DFT results

Compound & Space group & System & Theory & Remark & Result \\
\hline
Hf$_2$NbO$_6$ & P-3m1, trigonal & - & DFT-PBEsol & - & density of states within about 0.2 eV of the Fermi level 0.682 states/eV per atom \\
tetratin triphosphide & R-3m, rhombohedral & under uniaxial strain of +1.5% in the [11-20] direction, other dimensions fixed & rev-vdW-DF2 & - & density of states within about 0.2 eV of the Fermi level 0.322 states/eV per atom; energy relative to the unstrained cell 1.826 meV/atom; uniaxial stress, positive in tension 1.479 GPa \\
NiCdIn$_8$ & C222, orthorhombic & - & DFT-PBEsol & - & density of states within about 0.2 eV of the Fermi level 0.434 states/eV per atom \\
NbWCN & P3m1, trigonal & under biaxial strain of +1.5% in the (0001) plane & DFT-PBEsol & - & density of states within about 0.2 eV of the Fermi level 0.160 states/eV per atom; mean Fermi velocity 3.158 10⁵ m/s; energy relative to the unstrained cell 12.14 meV/atom; mean in-plane stress, positive in tension 11.61 GPa \\
PdSb4 & Ccce & - & r2SCAN+rVV10 & - & density of states within about 0.2 eV of the Fermi level 0.591 states/eV per atom \\
Ta$_2$VSi$_6$ & C222, orthorhombic & - & DFT (LDA) & - & density of states within about 0.2 eV of the Fermi level 0.404 states/eV per atom \\
C11b niobium disilicide & - & - & DFT-PBEsol & - & density of states within about 0.2 eV of the Fermi level 0.315 states/eV per atom; mean Fermi velocity 6.749 10⁵ m/s \\
Ni$_2$CuAl$_3$ & Pm, monoclinic & under biaxial strain of +1.5% in the (100) plane & PW91 & - & density of states within about 0.2 eV of the Fermi level 0.404 states/eV per atom \\
Si$_4$C$_3$Ge & Cm, monoclinic & - & DFT-PBE & - & density of states within about 0.2 eV of the Fermi level 0.216 states/eV per atom \\
VPBr & - & freestanding sheet & DFT-PBE & - & density of states within about 0.2 eV of the Fermi level 0.855 states/eV per atom; spin polarisation near the Fermi level -26.48 %; largest spin moment on one atom 0.227 μB \\
HfV$_2$N$_3$ & I4/mmm, tetragonal & in the HfTi$_2$N$_3$ lattice & DFT-PBEsol & - & density of states within about 0.2 eV of the Fermi level 0.639 states/eV per atom \\
Mn$_2$AlC$_2$ & Cmmm, orthorhombic & - & DFT-PBEsol & - & density of states within about 0.2 eV of the Fermi level 0.699 states/eV per atom; spin polarisation near the Fermi level -2.18 %; largest spin moment on one atom 0.379 μB \\
SmMn$_2$AlAs & I4mm, tetragonal & - & DFT-PBEsol & - & density of states within about 0.2 eV of the Fermi level 2.201 states/eV per atom; spin polarisation near the Fermi level 56.27 %; largest spin moment on one atom 5.298 μB \\
rock-salt VC & Fm-3m & +2% biaxial strain in the (001) plane, other dimensions held & DFT-r2SCAN & - & density of states within about 0.2 eV of the Fermi level 0.577 states/eV per atom; mean Fermi velocity 4.648 10⁵ m/s; energy relative to the unstrained cell 16.80 meV/atom; mean in-plane stress, positive in tension 14.37 GPa \\
TaCrC$_2$ & R-3m, rhombohedral & in the TaWC$_2$ lattice & DFT (LDA) & doubtful & density of states within about 0.2 eV of the Fermi level 0.680 states/eV per atom \\
CoNiSi & F-43m & - & DFT-PBE & - & density of states within about 0.2 eV of the Fermi level 1.598 states/eV per atom; mean Fermi velocity 1.902 10⁵ m/s; spin polarisation near the Fermi level -67.50 %; largest spin moment on one atom 1.338 μB \\
Hf$_2$CoNiSi$_2$ & R3m, rhombohedral & - & DFT (LDA) & - & density of states within about 0.2 eV of the Fermi level 1.375 states/eV per atom; largest spin moment on one atom 0.000 μB \\
Si$_4$CGe$_3$ & Amm2, orthorhombic & ε_[010] = -0.8%, uniaxial & DFT-r2SCAN & doubtful & density of states within about 0.2 eV of the Fermi level 0.096 states/eV per atom \\
ordered TiSi$_{0.75}$Ge$_{0.25}$ & P2/m, monoclinic & pressure: 10 GPa & DFT-PBEsol & - & density of states within about 0.2 eV of the Fermi level 0.546 states/eV per atom \\
CaSm & R-3m, rhombohedral & - & DFT-PBE & - & density of states within about 0.2 eV of the Fermi level 4.053 states/eV per atom; mean Fermi velocity 0.881 10⁵ m/s; spin polarisation near the Fermi level 76.85 %; largest spin moment on one atom 5.691 μB \\
Hf$_4$CN$_2$ & I4/mmm, tetragonal & in the Nb$_4$CN$_2$ lattice & LAK & - & density of states within about 0.2 eV of the Fermi level 0.432 states/eV per atom \\
Ta$_2$NbGe$_3$ & P-3m1, trigonal & - & rSCAN & - & density of states within about 0.2 eV of the Fermi level 0.618 states/eV per atom \\
cubic FeZrF$_6$ & - & - & MS2 & - & density of states within about 0.2 eV of the Fermi level 0.786 states/eV per atom; spin polarisation near the Fermi level -100 %; largest spin moment on one atom 3.645 μB \\
Rb$_2$WCl$_6$ & Fm-3m, cubic & - & DFT (LDA) & - & density of states within about 0.2 eV of the Fermi level 1.289 states/eV per atom \\
Y$_2$SbBi & R-3m, rhombohedral & - & DFT-PBE & - & density of states within about 0.2 eV of the Fermi level 0.154 states/eV per atom; mean Fermi velocity 7.482 10⁵ m/s \\
Cu3Au-type Pt$_3$In & - & - & PW91 & - & density of states within about 0.2 eV of the Fermi level 0.778 states/eV per atom; mean Fermi velocity 3.856 10⁵ m/s \\
SnCd$_3$Se$_2$Te$_2$ & C2/m, monoclinic & under biaxial strain of -1% in the (001) plane & DFT-PBEsol & - & density of states within about 0.2 eV of the Fermi level 0.135 states/eV per atom; energy relative to the unstrained cell 1.826 meV/atom; mean in-plane stress, positive in tension -1.065 GPa \\
MgIrAs$_2$ & R3m, rhombohedral & - & DFT-PBE & - & density of states within about 0.2 eV of the Fermi level 0.535 states/eV per atom; mean Fermi velocity 4.734 10⁵ m/s \\
Mn2Ni4MgSi & R-3m & - & optB88-vdW & - & density of states within about 0.2 eV of the Fermi level 0.662 states/eV per atom; spin polarisation near the Fermi level -24.44 %; largest spin moment on one atom 3.254 μB \\
Ba2Ge3 & Imm2 & - & DFT-PBE & - & density of states within about 0.2 eV of the Fermi level 0.645 states/eV per atom \\
ordered CdTe$_{0.5}$S$_{0.5}$ & P4/mmm, tetragonal & - & WC & - & density of states within about 0.2 eV of the Fermi level 0.252 states/eV per atom; mean Fermi velocity 5.108 10⁵ m/s \\
Heusler CuRh$_2$Sn & - & - & rSCAN & - & density of states within about 0.2 eV of the Fermi level 0.371 states/eV per atom; mean Fermi velocity 5.457 10⁵ m/s \\